Calculations on hydroxylated α-Al2O3(1-102), with 4.1 terminal OH and 4.1 bridging OH per nm², after adsorbing 6.6 HCl per nm² (1.22 nm² cell) with r²SCAN+rVV10 (remark: a rebuilt layer, which a real surface needn't reach; the starting surface has a lower form) yield a mean Bader charge (added Cl bonded to 1 Al) of -0.81 e and a mean Cl-Al bond length (added Cl bonded to 1 Al) of 2.181 Å.

With PBEsol on r²SCAN geometries, we obtain for one impact of a neutral 15 eV Ar atom on Mo(110), with half a layer of O in threefold hollows (2×1) (incident along the normal, on a line that passes 0.97 Å from Mo 0.1 Å below the top and 1.70 Å from Mo at the top, slab at 0 K, at the moment of the greatest force on the projectile) (remark: not checked against measurements; one trajectory, not a mean) a potential energy (relative to the slab at rest and the projectile far away) of 9.12 eV.

With r²SCAN+rVV10//rev-vdW-DF2, we obtain for the sublimation Sn3(Me)6S3(s) → Sn3(Me)6S3(g) (molecular crystal, space group P21/c, 8 formula units per primitive cell) (remark: the same calculation in rev-vdW-DF2 missed its lab check on differences between like compounds) a sublimation enthalpy at 298 K of 114.4 kJ/mol.

With RPBE on r²SCAN geometries, we obtain for Ir migration by the vacancy mechanism in Ta in Im-3m (on Ta's site, paired with a vacancy of Ta) (remark: the same calculation in r2SCAN missed its lab check on differences between solutes) an activation energy of diffusion with equilibrium vacancies of 4.57 eV and an activation energy of diffusion at a fixed vacancy concentration of 1.62 eV.